First-principles data

optB88-vdW gives Zr2TiVSi4 (Pmm2) (remark: doubtful: it includes the strain energy of another functional's geometry) a formation energy of -0.44 eV/atom.